Simulation summary

## HgZnSeTe [P3m1], neutral Hg interstitial, 36-atom cell
GGA-PBEsol results
remark: doubtful
net spin moment of the cell: 0.234 μB
largest spin moment on one atom: 0.054 μB

## ordered CoGe0.25Si0.75 [R3, rhombohedral], Pt-on-Co substitution (next to 6 Co, 1 Ge and 6 Si), 12.5% Pt doping
GGA-PBE results
remark: doubtful
net spin moment of the cell: 0.000 μB
largest spin moment on one atom: 0.000 μB

## zinc-blende scandium mononitride, neutral N vacancy, 32-atom simulation cell
r2SCAN meta-GGA results
net spin moment of the cell: 0.999 μB
largest spin moment on one atom: 0.042 μB

## MgSnO2 [Pm], In substituting for Sn (site 2 of 3), 1 in 6
mBJ results
net spin moment of the cell: 1 μB
largest spin moment on one atom: 0.326 μB

## In2GaAl3P6 [Cm, monoclinic], neutral Al vacancy (site 1 of 2), 36-atom simulation cell
GGA-PBE results
remark: doubtful: the moment doesn't fit the electron count, so bands are partly filled on this k-mesh
net spin moment of the cell: 1.111 μB
largest spin moment on one atom: 0.237 μB

## Bi2TiWO8 [C2, monoclinic], N-on-O substitution (site 4 of 4), 6.25% N doping
vdW-DF results
net spin moment of the cell: 1 μB
largest spin moment on one atom: 0.751 μB

## hafnium germanate (HfGeO4) [Cmmm, orthorhombic], neutral Ge vacancy, 24-atom simulation cell
DFT-LDA results
remark: doubtful: the moment doesn't fit the electron count, so bands are partly filled on this k-mesh
net spin moment of the cell: 3.3 μB
largest spin moment on one atom: 0.722 μB

## spinel cadmium gallate [Fd-3m, cubic], Zn-on-Ga substitution, 1 out of 8
GGA-PBE results
net spin moment of the cell: 0.999 μB
largest spin moment on one atom: 0.120 μB

## CdZnSeTe [P3m1, trigonal], neutral Cd-on-Te antisite defect, 36-atom simulation cell
DFT-LDA results
remark: doubtful: the moment doesn't fit the electron count, so bands are partly filled on this k-mesh
net spin moment of the cell: 0.918 μB
largest spin moment on one atom: 0.056 μB

## titanium tetrabromide (TiBr4) [C2/c, monoclinic], S-on-Br substitution (1-fold site), 6.25% S doping
PBE+D3(BJ) results
net spin moment of the cell: 1 μB
largest spin moment on one atom: 0.372 μB

## Li5TaO5 [C2/m, monoclinic], neutral interstitial Ta, 33-atom simulation cell
GGA-PBEsol results
remark: doubtful
net spin moment of the cell: 0.421 μB
largest spin moment on one atom: 0.077 μB

## tungsten(VI) oxide (WO3) [P-42_1m, tetragonal], N-on-O substitution (next to 1 W), 8.33% N doping
GGA-PBE results
net spin moment of the cell: 1 μB
largest spin moment on one atom: 0.579 μB

## GeSiO4 [Cmmm], N substituting for O (next to 1 Ge and 2 Si), under +2% of biaxial strain in the (001) plane ({001} on the underlying tetragonal axes), 6.25% N
GGA-PBE results
net spin moment of the cell: 1 μB
largest spin moment on one atom: 0.561 μB

## NbVO5 [Cm, monoclinic], Hf-on-Nb substitution, 1 out of 4
GGA-PBEsol results
remark: doubtful
net spin moment of the cell: 0.332 μB
largest spin moment on one atom: 0.047 μB

## BiSbSeTe2, Zn-on-Sb substitution in a sheet, 25% Zn doping
GGA-PBE results
remark: doubtful: the moment doesn't fit the electron count, so bands are partly filled on this k-mesh
net spin moment of the cell: 0.775 μB
largest spin moment on one atom: 0.063 μB

## Rb2GeS3 [C2/m, monoclinic], Br-on-S substitution (site 1 of 3), 5.56% Br doping
GGA-PBEsol results
net spin moment of the cell: 1 μB
largest spin moment on one atom: 0.161 μB